Computed values

harmonic transition-state theory on RPBE//rev-vdW-DF2 predicts that the dissociation of adsorbed TiCl3 into adsorbed TiCl2 and Cl on the N/Ti-terminated TiN(100) surface has a log10 of the forward rate constant in s⁻¹ (200 °C) of 2.7, a log10 of the forward rate constant in s⁻¹ (300 °C) of 4.4, a log10 of the forward rate constant in s⁻¹ (400 °C) of 5.6 and a log10 of the backward rate constant in s⁻¹ (300 °C, per site at unit coverages) of 7.7.
r²SCAN gives wurtzite Al0.75Sc0.25N:Zn (6.25% of cation sites) with compensating N vacancies (2.08% of N sites) (zero stress, one Al33Sc12Zn3N47 special quasirandom structure (SQS)) a longitudinal sound speed along c at open circuit of 8.98 km/s.
ωB97M-V//ωB97X-D3(BJ) gives AsH3 neutral loss (NbF5(AsH3)⁻ → NbF5⁻, gas phase) (remark: not checked against measurements) a dissociation energy at 0 K of 0.19 eV.
r²SCAN predicts that a native Al interstitial (Al_i) in w-aluminum nitride (global-minimum configuration found for each charge state) (remark: not checked against measurements) has a transition level above valence band (+1/0) of 4.44 eV, a pressure coefficient of the transition level's height above the valence band (+1/0) of 10 meV/GPa and a pressure coefficient of the transition level's depth below the conduction band (+1/0) of 32 meV/GPa.
HSE predicts that substitutional Cu on the Zr site (Cu_Zr) in baddeleyite (zirconium dioxide) (global-minimum configuration found for each charge state) (remark: the spin is unsure; not checked against measurements) has a relaxation volume (charge -1, Fermi level at the valence band top) of -0.8 Å³, a relaxation volume (charge -1, Fermi level at the conduction band bottom) of -0.2 Å³, a slope of the formation energy with tensile biaxial strain in the (001) plane (charge -1, Fermi level at the valence band top) of -38 meV/% and a slope of the formation energy with tensile strain under uniaxial stress along [100] (charge -1, Fermi level at the valence band top) of -2 meV/%.
rev-vdW-DF2 with HSE06 band edges predicts that interstitial Mo in rutile SnO2 [P42/mnm] (with the pure elements as reservoirs) (remark: a lower state may be missing; an unsure finite-size correction; the guest may have taken a host atom's site; not checked against measurements) has a formation energy with Fermi level in mid gap of 0.23 eV and a most stable charge with Fermi level in mid gap of 5 e.
PBE0-D3(BJ)//ωB97X-D3(BJ) predicts that the reaction Cu(OH)(g) + e⁻ → Cu⁺(g) + OH⁻(g) + e⁻ (remark: not checked against measurements) has a thermochemical threshold energy at 0 K of 9.33 eV.
RPBE//r2SCAN+rVV10 gives the reaction 2 N(surface) + 3 H2O(g) → 3 O(surface) + 2 NH3(g) on rearranged form of bare β-Si3N4(0001), after replacing 2 N by 3 O at 4.0 places per nm² (surface unit cell of 1.50 nm²) (remark: not checked against measurements; a rebuilt layer, which a real surface needn't reach; its edge-sharing tetrahedra may be unusually reactive) a mean reaction energy (from zero up to this coverage) of -4.71 eV and a mean reaction energy (from 2.7 per nm² up to this coverage) of -4.68 eV.
r2SCAN ΔSCF on r2SCAN+rVV10 geometries predicts that a surface N atom (bonded to 2 H and Hf, and to Si of the adsorbate; donating an H bond to O; 0.6 Å above the adsorbate-free surface's top heavy atom) beside reacted SiMe3Cl (split into C3H9Si (on N) and Cl (on Hf)) on aminated m-HfO2(001) with 3.8 bridging NH2/nm² and 3.8 bridging OH/nm² (areal coverage of 0.95 per square nanometer) (remark: its lab check passed, but had no case like this; the surface is metastable, as it has a lower form; other products may be lower) has a core-level N 1s binding energy (from the vacuum level of the adsorbate-free surface, calibrated to one measured line) of 403.37 eV.
ωB97M-V/SMD//B3LYP-D4 gives the aqueous cleavage of the Si-O bond of Si(OH)3-OSiF3 (a cluster model of SiO2) by HF (3 further explicit waters, etchant at 1 mol/L, associative path) (remark: this method missed its lab check) a Gibbs energy of the reactant complex relative to the separated reactants (25 °C) of 20.0 kJ/mol, a Gibbs energy of the first transition state relative to the separated reactants (Si-F forms and 2 H transfers, 25 °C) of 40.9 kJ/mol, a Gibbs energy of the intermediate relative to the separated reactants (adduct, 25 °C) of 20.7 kJ/mol, a Gibbs energy of the second transition state relative to the separated reactants (Si-O breaks and H transfer, 25 °C) of 40.3 kJ/mol and a Gibbs energy of the product complex relative to the separated reactants (25 °C) of 3.5 kJ/mol.
r2SCAN molecular dynamics gives one impact of a neutral 8 eV He atom on pristine tungsten (100) surface (θ = 0° from the surface normal, impact parameter b = 0.46 Å (W, top layer) and 1.80 Å (W, depth 1.5 Å), T_slab = 0 K, depth = 0 at the topmost host atom, negative above) (remark: one trajectory, not a mean) a gain in potential energy (at 0.7 fs) of 0.02 eV, a gain in potential energy (at 4 fs) of 0.09 eV, a gain in potential energy (at 7.3 fs) of 0.24 eV, a gain in potential energy (at 10.7 fs) of 1.43 eV, a gain in potential energy (at 13.7 fs) of 7.15 eV and a gain in potential energy (at 16.4 fs) of 2.78 eV.
r2SCAN with HSE06 band edges gives interstitial As in alpha-quartz SiO2 [P3221] (in the growth that favours it most, with chemical potentials relative to the elements of 0 eV for As) (remark: a lower state may be missing; not checked against measurements) a formation energy with Fermi level at valence band top (charge +1) of 2.09 eV, a formation energy with Fermi level at valence band top (charge 0) of 5.13 eV, a formation energy with Fermi level at valence band top (charge -1) of 10.78 eV, a formation energy with Fermi level at valence band top (charge -2) of 17.64 eV and a formation energy with Fermi level in mid gap of 5.13 eV.
scalar-relativistic r2SCAN gives a free pair of neutral helium and iodine atoms (lowest-lying state found, unrestricted orbitals) an expectation value of S² (1.4 Å apart) of 0.75, an expectation value of S² (1.5 Å apart) of 0.75, an expectation value of S² (1.6 Å apart) of 0.75, an expectation value of S² (1.8 Å apart) of 0.75, an expectation value of S² (2 Å apart) of 0.76 and an expectation value of S² (2.2 Å apart) of 0.76.
r2SCAN+rVV10 predicts that substitutional Sb on the In site (Sb_In) in ordered In0.75Al0.25As [P-43m] (alloy with an ordered atomic arrangement) has a Bader charge of the Sb atom (defect charge +2) of 0.61 e, a Bader charge of the Sb atom (defect charge +1) of 0.61 e and a Bader charge of the Sb atom (defect charge 0) of 0.60 e.
LDA + Kubo-Greenwood on PBEsol geometries gives random substitution of silicon by iridium in iridium monosilicide [Pnma] (Si-site fraction 24%, overall site fraction 12.0/100, no phonons, direction-averaged) (remark: not checked against measurements; part may come from the host's own distortion; many defects may have changed form on relaxing; a cell changed shape, which a film might not allow) a residual resistivity of 200 μΩ cm and a residual resistivity per defect concentration of 17 μΩ cm per % of sites.
PBEsol + Boltzmann transport with a constant mean free path gives Hf2Ni2Sn [P4/mbm] (relaxed using the r2SCAN functional) (remark: not checked against measurements) a transverse orbital magnetoresistance Δρ/ρ (averaged over three axes, with field times mean free path at 100 T nm) of 1.2 %, a transverse orbital magnetoresistance Δρ/ρ (averaged over three axes, with field times mean free path at 1000 T nm) of 38 %, a longitudinal orbital magnetoresistance Δρ/ρ (averaged over three axes, with field times mean free path at 100 T nm) of 0.79 % and a longitudinal orbital magnetoresistance Δρ/ρ (averaged over three axes, with field times mean free path at 1000 T nm) of 20 %.
harmonic transition-state theory on optB88-vdW//rev-vdW-DF2 predicts that the reaction Ru(OH)* → RuO* + H* on Al-terminated RuAl(100) (remark: the same calculation in rev-vdW-DF2 missed its lab check on barriers) has a log10 of the forward rate constant in s⁻¹ (200 °C) of 1.3, a log10 of the forward rate constant in s⁻¹ (300 °C) of 3.1, a log10 of the forward rate constant in s⁻¹ (400 °C) of 4.3 and a log10 of the backward rate constant in s⁻¹ (300 °C, per site at unit coverages) of 3.1.
ωB97M-V/SMD//B3LYP-D4 gives the aqueous cleavage of the Si-N bond of SiF3-NH2 (a cluster model of silicon nitride) by water (helped by H3PO4) (3 further explicit waters, etchant at 1 mol/L, associative path) (remark: this method missed its lab check) a Gibbs energy of the reactant complex relative to the separated reactants (25 °C) of 32.2 kJ/mol, a Gibbs energy of the first intermediate relative to the separated reactants (adduct, 25 °C) of 29.2 kJ/mol, a Gibbs energy of the second intermediate relative to the separated reactants (adduct, 25 °C) of -38.4 kJ/mol, a Gibbs energy of the third transition state relative to the separated reactants (Si-N breaks, 25 °C) of 6.8 kJ/mol and a Gibbs energy of the product complex relative to the separated reactants (25 °C) of -64.8 kJ/mol.
r2SCAN + Boltzmann transport with a constant relaxation time predicts that YReB4 [Pbam] (at the r2SCAN equilibrium geometry, lattice constants ordered c < a < b) (remark: this method missed its lab check on Hall coefficients for a constant mean free path; the mean Hall coefficient's sign depends on the scattering that is assumed) has an ordinary weak-field Hall coefficient at 295 K (negative if electron-like) (field along a) of 2.09 ×10⁻¹⁰ m³/C, an ordinary weak-field Hall coefficient at 295 K (negative if electron-like) (field along b) of 2.29 ×10⁻¹⁰ m³/C, an ordinary weak-field Hall coefficient at 295 K (negative if electron-like) (field along c) of 0.472 ×10⁻¹⁰ m³/C and an ordinary weak-field Hall coefficient at 295 K (negative if electron-like) (averaged over directions) of 1.62 ×10⁻¹⁰ m³/C.
PBEsol ΔSCF on r2SCAN geometries predicts that an O atom (bonded to 1 Al at 1.75 Å and 1 Ta at 1.86 Å with an angle of 132°; 3.4 Å from the defect's centre; 2.0 Å into the amorphous Al2O3 from the electrode's outer plane) at an O vacancy (2.0 Å into the amorphous Al2O3 from the electrode's outer plane) in a stack of TaN(001)/a-Al2O3/TaN(001) stack with 4.8 extra O atoms per nm² (remark: atoms' shifts narrowly missed their lab check; one small model of the interface; the stack has a lower, rebuilt form; a lower structure may be missing) has a core-level O 1s binding-energy shift (relative to the same atom without the defect) of 0.44 eV, an initial-state part of the O 1s shift (relative to the same atom without the defect) of 0.53 eV and a final-state (screening) part of the O 1s shift (relative to the same atom without the defect) of -0.09 eV.
harmonic transition-state theory on rev-vdW-DF2 gives the reaction Mo(CH2CHCH2)Cp(CO)2* → Mo(CH2CHCH2)(CO)2* + (Cp)* on Mo(321) (remark: this method missed its lab check on barriers; the barrier may be far too high, as the path may not begin at the reactant's lowest pose) a log10 of the forward rate constant in s⁻¹ (200 °C) of 2.5, a log10 of the forward rate constant in s⁻¹ (300 °C) of 4.6, a log10 of the forward rate constant in s⁻¹ (400 °C) of 6.1, a log10 of the backward rate constant in s⁻¹ (300 °C, per site at unit coverages) of -8.5 and a log10 of the reaction probability per collision from the gas (300 °C) of 0.0.
transition-state theory on r2SCAN+rVV10 predicts that the reaction Si-N + H2O → Si-OH + H-N of one molecule with one Si-N bond in Si52N56H16 supercell representing Si-rich amorphous SiN:H with 13 at% H (one bond chosen as representative, 1.71 Å long, coordination 4 N at the attacked Si and 3 Si at the leaving N, angles to the bond at that N 105° and 117°) (remark: not checked against measurements; the glass is a bond-switching model; the attacked bond doesn't fully break; no tunnelling or back reaction) has a log10 of the prefactor in s⁻¹ (including the zero-point term, 900 °C) of 11.7.
ωB97X-D3(BJ) gives gaseous As(NH2)3 (name: triaminoarsine) a zero-point energy of 2.157 eV.
HSE06 on r2SCAN geometries gives an O atom (neighbours Ga at 1.86 Å (which has 3 O), Zn at 1.95 Å (4 O), Zn at 1.95 Å (4 O); 3.2 Å from the defect) at an O vacancy (charge +1; the missing O was bonded to 1 In, 1 Ga and 2 Zn; nearest metals Ga at 1.8 Å, Zn at 2.0 Å, In at 2.5 Å, Zn at 2.6 Å and Ga at 3.2 Å) in amorphous InGaZnO_x (In/Ga/Zn molar ratio 1/1/4) (remark: not checked against measurements; a learned potential made the glass; this form is never the stable one in HSE06) an isotropic ¹⁷O hyperfine coupling of -44.5 MHz, a principal ¹⁷O hyperfine value (smallest in size) of -32.3 MHz, a principal ¹⁷O hyperfine value (middle in size) of -32.5 MHz and a principal ¹⁷O hyperfine value (largest in size) of -68.6 MHz.